Simulation summary

calcium monosilicide (Cmcm), Si interstitial; PBEsol + transition-state theory with r2SCAN vibrations (remark: the same calculation in r2SCAN missed its lab check on diffusion in compounds; a lower path may exist); log10 of the defect diffusion coefficient along the c axis in cm²/s at 300 °C -3.6
lithium aluminide (Fd-3m), substitutional Al on the Li sublattice paired with a single Li vacancy; PBEsol + transition-state theory with r2SCAN vibrations (remark: the same calculation in r2SCAN missed its lab check on diffusion in compounds); log10 of the defect diffusion coefficient in cm²/s at 300 °C -4.9
ScSi (Cmcm), interstitial Sc; PBEsol + transition-state theory with r2SCAN vibrations (remark: the same calculation in r2SCAN missed its lab check on diffusion in compounds); log10(D_defect,b / cm² s⁻¹) at 300 °C -15.8
Si-site vacancy at the Nb/Si-terminated (11-20) facet of NbSi2 (C40), ideal surface with the energetically preferred termination; r2SCAN + transition-state theory with r2SCAN vibrations (remark: this method missed its lab check on pure metals' adatoms; its lowest form is Si vacancy plus Si on Nb's site plus Nb on Si's site; this ideal face wouldn't be stable in equilibrium); lg D_defect (D in cm²/s, 300 °C, along [001]) -17.5; log10 of the surface mass-transport diffusivity δD (cm³/s) at 100 °C along [001], stoichiometric crystal -49.2; log10 of the surface mass-transport diffusivity δD (cm³/s) at 300 °C along [001], stoichiometric crystal -34.8; log10 of the surface mass-transport diffusivity δD (cm³/s) at 400 °C along [001], stoichiometric crystal -30.8
Lu adatom on Al-terminated L12 Al3Lu(110), ideal surface with the energetically preferred termination; PBEsol + transition-state theory with r2SCAN vibrations (remark: the same calculation in r2SCAN missed its lab check on pure metals' adatoms; its lowest form is Lu on Al's site plus Al adatom; this ideal face wouldn't be stable in equilibrium); log10 of the defect diffusion coefficient in cm²/s at 300 °C perpendicular to [001] -11.1; log10 [δ_sD_s (cm³/s)] across [001], 100 °C, stoichiometric compound -33.7; log10 [δ_sD_s (cm³/s)] across [001], 300 °C, stoichiometric compound -25.1; log10 [δ_sD_s (cm³/s)] across [001], 400 °C, stoichiometric compound -22.7
Ru2Si (Pnma), Si on Ru's site paired with one Ru vacancy; r2SCAN + transition-state theory with r2SCAN vibrations (remark: this method missed its lab check on diffusion in compounds; a lower path may exist); log10(D_defect,b / cm² s⁻¹) at 300 °C -14.6
ZrSi (Cmcm), Si vacancy; PBEsol + transition-state theory with r2SCAN vibrations (remark: the same calculation in r2SCAN missed its lab check on diffusion in compounds; a lower path may exist); log10(D_defect,b / cm² s⁻¹) at 300 °C -44.5
Ti5Si3 (P63/mcm), interstitial Si; r2SCAN + transition-state theory with r2SCAN vibrations (remark: this method missed its lab check on diffusion in compounds; uses lower magnetic states in which it wasn't relaxed); log10 of the defect diffusion coefficient along the c axis in cm²/s at 300 °C -22.4
trinickel silicide (Pm-3m), substitutional Si on the Ni sublattice paired with a single Ni vacancy; PBEsol + transition-state theory with r2SCAN vibrations (remark: the same calculation in r2SCAN missed its lab check on diffusion in compounds); log10 of the defect diffusion coefficient in cm²/s at 300 °C -11.6
Al vacancy on Al-terminated D023 Al3Zr(001), ideal surface with the energetically preferred termination; r2SCAN + transition-state theory with r2SCAN vibrations (remark: this method missed its lab check on pure metals' adatoms; this ideal face wouldn't be stable in equilibrium); log10 of the defect diffusion coefficient in cm²/s at 300 °C -6.0; decimal logarithm of the thickness-weighted surface mass diffusivity δD in cm³/s at 100 °C in the stoichiometric crystal -20.1; decimal logarithm of the thickness-weighted surface mass diffusivity δD in cm³/s at 300 °C in the stoichiometric crystal -16.7; decimal logarithm of the thickness-weighted surface mass diffusivity δD in cm³/s at 400 °C in the stoichiometric crystal -15.8
Al3Li (Pm-3m), V_Al-V_Li divacancy; r2SCAN + transition-state theory with r2SCAN vibrations (remark: this method missed its lab check on diffusion in compounds; its lowest form is 2 × Li vacancy plus Li on Al's site); log10 of the defect diffusion coefficient in cm²/s at 300 °C -8.0
IrSi (Pnma), Ir-Si divacancy; r2SCAN + transition-state theory with r2SCAN vibrations (remark: this method missed its lab check on diffusion in compounds; the perfect crystal would probably distort at 0 K; a lower path may exist; the crystal distorts easily, so it may depend on the cell); log10(D_defect,b / cm² s⁻¹) at 300 °C -15.1
ruthenium aluminide (Pm-3m), substitutional Ru on the Al sublattice paired with a single Al vacancy; r2SCAN + transition-state theory with r2SCAN vibrations (remark: this method missed its lab check on diffusion in compounds; its lowest form is Ru vacancy plus 2 × Ru on Al's site; uses lower magnetic states in which it wasn't relaxed); log10 of the defect diffusion coefficient in cm²/s at 300 °C -26.5
isolated Al adatom on cubic L1_2 Al3Sc(211) with mixed Al/Sc termination, ideal surface with the energetically preferred termination; RPBE + transition-state theory with r2SCAN vibrations (remark: the same calculation in r2SCAN missed its lab check on pure metals' adatoms); lg D_defect (D in cm²/s, 300 °C, along [01-1]) -6.8; log10 of the surface mass-transport diffusivity δD (cm³/s) at 100 °C along [01-1], stoichiometric crystal -20.8; log10 of the surface mass-transport diffusivity δD (cm³/s) at 300 °C along [01-1], stoichiometric crystal -16.6; log10 of the surface mass-transport diffusivity δD (cm³/s) at 400 °C along [01-1], stoichiometric crystal -15.5
copper adatom on the aluminum-terminated (110) face of CuAl in the C2/m structure, ideal truncation of the bulk, most favorable termination, lattice angle β = 125°; PBEsol + transition-state theory with r2SCAN vibrations (remark: the same calculation in r2SCAN missed its lab check on pure metals' adatoms; its lowest form is Cu on Al's site plus Al adatom; this ideal face wouldn't be stable in equilibrium); lg D_defect (D in cm²/s, 300 °C, along [1-10]) -7.4; log10 of the surface mass-transport diffusivity δD (cm³/s) at 100 °C along [1-10], stoichiometric crystal -21.7; log10 of the surface mass-transport diffusivity δD (cm³/s) at 300 °C along [1-10], stoichiometric crystal -17.4; log10 of the surface mass-transport diffusivity δD (cm³/s) at 400 °C along [1-10], stoichiometric crystal -16.2
Rh (Fm-3m), Rh vacancy; PBEsol + transition-state theory with r2SCAN vibrations (remark: the same calculation in r2SCAN missed its lab check on diffusion in compounds, but not in pure metals); log10 of the defect diffusion coefficient in cm²/s at 300 °C -18.5
Zr2Si (I4/mcm), interstitial Si; RPBE + transition-state theory with r2SCAN vibrations (remark: the same calculation in r2SCAN missed its lab check on diffusion in compounds); log10 of the defect diffusion coefficient along the c axis in cm²/s at 300 °C -6.3
pentamolybdenum trisilicide (I4/mcm), vacancy on the Si sublattice; r2SCAN + transition-state theory with r2SCAN vibrations (remark: this method missed its lab check on diffusion in compounds); log10 of the defect diffusion coefficient along the c axis in cm²/s at 300 °C -11.0
hafnium disilicide (Cmcm), V_Hf-V_Si divacancy; PBEsol + transition-state theory with r2SCAN vibrations (remark: the same calculation in r2SCAN missed its lab check on diffusion in compounds; a lower path may exist); lg D of the migrating defect in the [100] direction (a axis), D in cm² s⁻¹, 300 °C -21.6
Si adatom on Si/Ti-terminated C54 TiSi2(100), ideal cut, with a the shortest axis and c the longest; PBEsol + transition-state theory with r2SCAN vibrations (remark: the same calculation in r2SCAN missed its lab check on pure metals' adatoms; a lower path may exist; this ideal face wouldn't be stable in equilibrium; the path runs obliquely to this direction); lg D_defect (D in cm²/s, 300 °C, along [0-11]) -12.2
Os_ad on Al-terminated OsAl(100) (CsCl prototype), ideal surface with the energetically preferred termination; PBEsol + transition-state theory with r2SCAN vibrations (remark: the same calculation in r2SCAN missed its lab check on pure metals' adatoms); log10 of the defect diffusion coefficient in cm²/s at 300 °C -15.5; decimal logarithm of the thickness-weighted surface mass diffusivity δD in cm³/s at 100 °C in the stoichiometric crystal -58.8; decimal logarithm of the thickness-weighted surface mass diffusivity δD in cm³/s at 300 °C in the stoichiometric crystal -40.9; decimal logarithm of the thickness-weighted surface mass diffusivity δD in cm³/s at 400 °C in the stoichiometric crystal -36.0
V_Al on the Al-terminated (100) surface of CsCl-type ScAl, ideal surface with the energetically preferred termination; RPBE + transition-state theory with r2SCAN vibrations (remark: the same calculation in r2SCAN missed its lab check on pure metals' adatoms); log10 of the defect diffusion coefficient in cm²/s at 300 °C -11.2; decimal logarithm of the thickness-weighted surface mass diffusivity δD in cm³/s at 100 °C in the stoichiometric crystal -27.9; decimal logarithm of the thickness-weighted surface mass diffusivity δD in cm³/s at 300 °C in the stoichiometric crystal -21.3; decimal logarithm of the thickness-weighted surface mass diffusivity δD in cm³/s at 400 °C in the stoichiometric crystal -19.5
Al vacancy on Al/Au-terminated fluorite AuAl2(110), ideal truncation of the bulk crystal; PBEsol + transition-state theory with r2SCAN vibrations (remark: the same calculation in r2SCAN missed its lab check on pure metals' adatoms; this ideal face wouldn't be stable in equilibrium); lg D_defect (D in cm²/s, 300 °C, along [-110]) -6.6; log10 of the surface mass-transport diffusivity δD (cm³/s) at 100 °C along [-110], stoichiometric crystal -27.5; log10 of the surface mass-transport diffusivity δD (cm³/s) at 300 °C along [-110], stoichiometric crystal -21.6; log10 of the surface mass-transport diffusivity δD (cm³/s) at 400 °C along [-110], stoichiometric crystal -19.9
CoSi (P213), Si on Co's site paired with one Co vacancy; PBEsol + transition-state theory with r2SCAN vibrations (remark: the same calculation in r2SCAN missed its lab check on diffusion in compounds); log10 of the defect diffusion coefficient in cm²/s at 300 °C -30.0